DFT results

amorphous InGaZnO4 (cooled at 270 K/ps), O atom (bonded to 1 In and 2 Ga; 2.92 Å from the defect) at interstitial H (charge -1; as H on metal; nearest metals Ga at 1.7 Å, In at 2.3 Å, Ga at 2.5 Å, Ga at 2.6 Å and Zn at 3.1 Å) | HSE06 on r2SCAN geometries (remark: such values missed their lab check; a learned potential made the glass; usually not the lowest form at this charge) | ¹⁷O quadrupolar coupling constant C_Q 3.54 MHz